First-principles data

When Ga₁₂Te₃Se₃S₄ (#10) is calculated with DFT-r2SCAN (remark: doubtful: it includes the strain energy of another functional's geometry), the mixing energy relative to Ga₆Se₃S₂ and Ga₆Te₃S₂ in the R3̄m structure is 7.669 meV atom⁻¹.